HSE12s run on In2Zn2Sc3Lu (I4mm) finished: density of states within about 0.4 eV of the Fermi level = 0.509 states/eV per atom, energy of mixing from Sc2ZnIn and Lu2ZnIn in the P4/mmm structure = 5.779 meV/atom
r2SCAN-L run on IrRhPt10 (C2/m) finished: density of states within about 0.4 eV of the Fermi level = 1.566 states/eV per atom
HSE06 hybrid DFT run on TiTaSi (I4/mmm) finished: density of states within about 0.4 eV of the Fermi level = 0.433 states/eV per atom
r2SCAN meta-GGA run on CrNi4 (I4/m) finished: density of states within about 0.4 eV of the Fermi level = 1.272 states/eV per atom, highest zone-centre vibration of the computed cell = 292.1 cm⁻¹
OFR2 run on Ni9WCr2 (P-3m1) finished: density of states within about 0.4 eV of the Fermi level = 0.939 states/eV per atom, spin polarisation near the Fermi level = 56.46 %, largest spin moment on one atom = 2.800 μB
r2SCAN+SOC run on dizirconium carbide (Fd-3m), cell parameters taken from Ti2C finished: density of states within about 0.4 eV of the Fermi level = 0.524 states/eV per atom
r2SCAN+SOC run on Ru4Ca2Sr2SiGe3 (I4mm), +1.6% (001) biaxial strain finished: density of states within about 0.4 eV of the Fermi level = 0.371 states/eV per atom, energy relative to the unstrained cell = 5.978 meV/atom, mean in-plane stress, positive in tension = 2.624 GPa
v2-sregTM run on Ga3Y6Mg2Si (I4mm) finished: density of states within about 0.4 eV of the Fermi level = 0.656 states/eV per atom